Calculated properties

GGA-PBEsol predicts that Li2IrIn [F-43m] (r2SCAN structure) has a ρ₀λ product (constant mean free path approximation) of 11.5 ×10⁻¹⁶ Ω m².